When PtNi2Cd4 in R-3m is calculated with r²SCAN, the density is 9.538 g/cm³, the mean distance to the closest neighbouring atom is 2.572 Å, the length of lattice vector a is 4.262 Å, the c-axis lattice parameter is 25.30 Å and the average Cd-site bond length (first coordination sphere) is 2.855 Å.
When FeCu8 in I4/mmm is calculated with PBEsol, the density is 9.127 g/cm³, the mean distance to the closest neighbouring atom is 2.519 Å, the length of lattice vector a is 7.606 Å, the c-axis lattice parameter is 3.548 Å and the avg. NN distance at the Cu site (12 neighbors) is 2.527 Å.
We ran r²SCAN on CaCoGe in C2/m (at 6 GPa) and found that its density is 5.268 g/cm³, its mean distance to the closest neighbouring atom is 2.381 Å and its shortest interatomic distance involving Co is 2.266 Å.
When Mo2ZrS4Te2 in P-3m1 is calculated with r2SCAN+rVV10, the density is 5.641 g/cm³, the mean distance to the closest neighbouring atom is 2.537 Å, the length of lattice vector a is 3.477 Å, the c-axis lattice parameter is 18.74 Å and the avg. NN distance at the Mo site (3 neighbors) is 2.423 Å.
We ran r²SCAN on Nb3Ag in Pm-3n and found that its density is 9.005 g/cm³, its mean distance to the closest neighbouring atom is 2.689 Å, its length of lattice vector a is 5.224 Å and its avg. NN distance at the Ag site (12 neighbors) is 2.920 Å.
We ran r²SCAN on Ba2Bi2O7 in C2/m and found that its density is 5.598 g/cm³, its mean distance to the closest neighbouring atom is 2.111 Å, its length of lattice vector a is 7.340 Å, its cell length b is 11.43 Å, its c-axis lattice parameter is 5.849 Å and its cell angle beta (conventional cell) is 103.4 degrees.
When C2H9N5S7 in P-1 is calculated with r2SCAN+D3(BJ), the density is 1.783 g/cm³, the mean distance to the closest neighbouring atom is 1.297 Å, the cell length b is 11.44 Å, the c-axis lattice parameter is 14.08 Å and the average S-site bond length (first coordination sphere) is 1.696 Å.
When Pt2Cu3 in I4/mmm is calculated with r²SCAN, the density is 14.73 g/cm³, the mean distance to the closest neighbouring atom is 2.571 Å, the length of lattice vector a is 2.759 Å, the c-axis lattice parameter is 17.20 Å and the avg. NN distance at the Pt site (14 neighbors) is 2.781 Å.
When Ag10Au2In3Ga in Pmmm is calculated with r²SCAN, the density is 10.85 g/cm³, the mean distance to the closest neighbouring atom is 2.908 Å, the length of lattice vector a is 5.848 Å, the cell length b is 5.857 Å, the c-axis lattice parameter is 8.432 Å and the avg. NN distance at the Ga site (12 neighbors) is 2.919 Å.
We ran r²SCAN on AlGa in Pm-3m and found that its density is 4.747 g/cm³, its mean distance to the closest neighbouring atom is 2.801 Å, its length of lattice vector a is 3.234 Å and its shortest interatomic distance involving Ga is 2.801 Å.
When KLaZr2O6 in P4/mmm is calculated with r²SCAN, the density is 5.368 g/cm³, the mean distance to the closest neighbouring atom is 2.226 Å, the length of lattice vector a is 4.116 Å, the c-axis lattice parameter is 8.335 Å and the avg. NN distance at the Zr site (6 neighbors) is 2.081 Å.
We ran r²SCAN on W5Cu in P4/mmm and found that its density is 17.87 g/cm³, its mean distance to the closest neighbouring atom is 2.690 Å, its length of lattice vector a is 3.205 Å, its c-axis lattice parameter is 8.892 Å and its avg. NN distance at the W site (14 neighbors) is 2.897 Å.
We ran r²SCAN on Zr4TiMoN6 in Amm2 and found that its density is 7.276 g/cm³, its mean distance to the closest neighbouring atom is 2.216 Å, its length of lattice vector a is 5.480 Å, its cell length b is 3.085 Å, its c-axis lattice parameter is 16.00 Å and its avg. NN distance at the Mo site (6 neighbors) is 2.193 Å.
Experimentally, Sc6WO12 (R-3) has a = 9.21, c = 8.73 Å. We ran r²SCAN on Sc6WO12 in R-3 and found that its density is 4.938 g/cm³, its mean distance to the closest neighbouring atom is 2.000 Å, its length of lattice vector a is 9.269 Å, its c-axis lattice parameter is 8.753 Å and its avg. NN distance at the Sc site (6 neighbors) is 2.134 Å.
We ran r²SCAN on GaAl7As8 in Pmm2 and found that its density is 3.896 g/cm³, its mean distance to the closest neighbouring atom is 2.457 Å, its length of lattice vector a is 4.016 Å, its cell length b is 8.032 Å, its c-axis lattice parameter is 11.34 Å and its avg. NN distance at the Ga site (4 neighbors) is 2.461 Å.
When VCuZn2 in P4/mmm is calculated with PBEsol (remark: not the ground state), the density is 7.820 g/cm³, the mean distance to the closest neighbouring atom is 2.635 Å, the length of lattice vector a is 3.750 Å, the c-axis lattice parameter is 3.704 Å and the avg. NN distance at the Zn site (12 neighbors) is 2.641 Å.
When NaAgBaMnV2O8 in P3m1 is calculated with r²SCAN, the density is 4.725 g/cm³, the mean distance to the closest neighbouring atom is 1.899 Å, the length of lattice vector a is 5.652 Å, the c-axis lattice parameter is 7.025 Å and the avg. NN distance at the Mn site (6 neighbors) is 2.099 Å.
When VWHf2C4 in R-3m is calculated with r²SCAN, the density is 12.12 g/cm³, the mean distance to the closest neighbouring atom is 2.194 Å, the length of lattice vector a is 3.137 Å, the c-axis lattice parameter is 30.84 Å and the avg. NN distance at the Hf site (6 neighbors) is 2.270 Å.
We ran PBEsol on FeSb2O6 in P-31m and found that its density is 6.258 g/cm³, its mean distance to the closest neighbouring atom is 2.032 Å, its length of lattice vector a is 5.216 Å, its c-axis lattice parameter is 4.452 Å and its avg. NN distance at the Fe site (6 neighbors) is 2.137 Å.
When unstrained CoSi (B20, P213) is measured, the density is 6.5 g/cm³. When ε-cobalt monosilicide (+1.5% biaxial strain in the (110) plane) is calculated with r²SCAN, the density is 6.734 g/cm³, the mean distance to the closest neighbouring atom is 2.301 Å, the minimum first-shell coordination distance d_min of Co is 2.289 Å, the distance from Co to its farthest first-shell neighbor is 2.741 Å and the (110) out-of-plane strain is -1.067 %.
When As2TeSeBr2 in Cm is calculated with rVV10, the density is 5.011 g/cm³, the mean distance to the closest neighbouring atom is 2.727 Å, the length of lattice vector a is 12.59 Å, the cell length b is 7.842 Å, the c-axis lattice parameter is 9.283 Å and the cell angle beta (conventional cell) is 131.7 degrees.
When Pb3CdS4 in Pmn21 is calculated with HSE06, the density is 7.002 g/cm³, the mean distance to the closest neighbouring atom is 2.739 Å, the length of lattice vector a is 11.56 Å, the cell length b is 5.937 Å, the c-axis lattice parameter is 5.957 Å and the avg. NN distance at the Cd site (6 neighbors) is 2.895 Å.
When Zr2AlO in P63/mmc is calculated with r²SCAN, the density is 5.847 g/cm³, the mean distance to the closest neighbouring atom is 2.474 Å, the length of lattice vector a is 3.134 Å, the c-axis lattice parameter is 15.05 Å and the avg. NN distance at the Zr site (3 neighbors) is 2.321 Å.
When Li3SbTe4 in Cmmm is calculated with r²SCAN, the density is 5.266 g/cm³, the mean distance to the closest neighbouring atom is 2.985 Å, the length of lattice vector a is 6.770 Å, the cell length b is 11.99 Å, the c-axis lattice parameter is 5.073 Å and the avg. NN distance at the Li site (6 neighbors) is 3.020 Å.